DFT results

1. BiCuIO6 [C2/c]: r²SCAN shifted to the HSE06 gap E$_{onset}$ (direct absorption, α = 1/μm) 3.18 eV, calculated energy difference ΔE (absorption onset minus band gap) 0.23 eV, E$_{onset}$ (direct absorption, α = 10/μm) 3.18 eV, 589 nm absorption coefficient due to k-conserving transitions 0.00 per μm, ideal solar cell efficiency η (thickness L = 0.5 μm, direct absorption) 1.7 %
2. Cs2Ag3Br5 [C2/m]: r²SCAN+rVV10 shifted to the HSE06 gap E$_{onset}$ (direct absorption, α = 1/μm) 3.45 eV, calculated energy difference ΔE (absorption onset minus band gap) 0.29 eV, E$_{onset}$ (direct absorption, α = 10/μm) 4.75 eV, 589 nm absorption coefficient due to k-conserving transitions 0.00 per μm, ideal solar cell efficiency η (thickness L = 0.5 μm, direct absorption) 1.4 %
3. monoclinic Na$_{3}$Pm$_{2}$AcS$_{6}$ [C2/m]: r²SCAN+rVV10 shifted to the HSE06 gap (remark: 4f levels left out) E$_{onset}$ (direct absorption, α = 1/μm) 3.76 eV, calculated energy difference ΔE (absorption onset minus band gap) 0.53 eV, E$_{onset}$ (direct absorption, α = 10/μm) 3.84 eV, 589 nm absorption coefficient due to k-conserving transitions 0.00 per μm, ideal solar cell efficiency η (thickness L = 0.5 μm, direct absorption) 0.5 %
4. SrTa2V2O11 [Cm]: r²SCAN shifted to the HSE06 gap E$_{onset}$ (direct absorption, α = 1/μm) 4.42 eV, calculated energy difference ΔE (absorption onset minus band gap) 0.20 eV, E$_{onset}$ (direct absorption, α = 10/μm) 4.86 eV, 589 nm absorption coefficient due to k-conserving transitions 0.00 per μm, ideal solar cell efficiency η (thickness L = 0.5 μm, direct absorption) 0.0 %
5. monoclinic BaNp(PO$_{4}$)$_{2}$ [C2/c]: r²SCAN shifted to the HSE06 gap E$_{onset}$ (direct absorption, α = 1/μm) 3.91 eV, calculated energy difference ΔE (absorption onset minus band gap) 0.06 eV, E$_{onset}$ (direct absorption, α = 10/μm) 5.57 eV, 589 nm absorption coefficient due to k-conserving transitions 0.00 per μm, ideal solar cell efficiency η (thickness L = 0.5 μm, direct absorption) 0.1 %
6. monoclinic K$_{2}$Mg$_{2}$Se$_{2}$S [C2/m]: r²SCAN+rVV10 shifted to the HSE06 gap E$_{onset}$ (direct absorption, α = 1/μm) 3.89 eV, calculated energy difference ΔE (absorption onset minus band gap) 0.39 eV, E$_{onset}$ (direct absorption, α = 10/μm) 4.70 eV, 589 nm absorption coefficient due to k-conserving transitions 0.00 per μm, ideal solar cell efficiency η (thickness L = 0.5 μm, direct absorption) 0.5 %
7. monoclinic Lu$_{2}$Ti$_{2}$O$_{7}$ [P2$_{1}$]: r²SCAN shifted to the HSE06 gap E$_{onset}$ (direct absorption, α = 1/μm) 4.83 eV, calculated energy difference ΔE (absorption onset minus band gap) 0.11 eV, E$_{onset}$ (direct absorption, α = 10/μm) 5.07 eV, 589 nm absorption coefficient due to k-conserving transitions 0.00 per μm, ideal solar cell efficiency η (thickness L = 0.5 μm, direct absorption) 0.0 %
8. triclinic Fe$_{2}$B$_{2}$O$_{5}$ [P1]: r²SCAN+U shifted to the HSE06 gap E$_{onset}$ (direct absorption, α = 1/μm) 3.71 eV, calculated energy difference ΔE (absorption onset minus band gap) 0.47 eV, E$_{onset}$ (direct absorption, α = 10/μm) 5.96 eV, 589 nm absorption coefficient due to k-conserving transitions 0.00 per μm, ideal solar cell efficiency η (thickness L = 0.5 μm, direct absorption) 0.9 %